{"compound": "Al2NP", "space_group": "R3m", "method": "PBE0", "calculated E_gap [eV]": 0.96}
{"compound": "CdO7Zn6", "space_group": "R3m", "method": "MACE-MPA-0 (machine-learned potential)", "ΔE_f [eV per atom]": -1.49}
{"compound": "Cs4MnAs2Cl12", "space_group": "R-3m", "method": "GGA-PBEsol", "C13 [GPa]": 9.15, "C33 [GPa]": 32.34, "C44 [GPa]": 8.77}
{"compound": "PbO", "space_group": "Cmce", "method": "HSE06@PBE", "calculated E_gap [eV]": 2.56, "experiment": "PbO (α-PbO litharge, tetragonal, P4/nmm): band gap = 1.92 eV"}